Calculated properties

Q: What does r2SCAN give for substitutional silver on the iridium site in cubic intermetallic Y2IrRh (Fm-3m) (1 in 8)?
A: The electronic density of states near the Fermi level (within about 0.4 eV) is 0.423 states/eV per atom.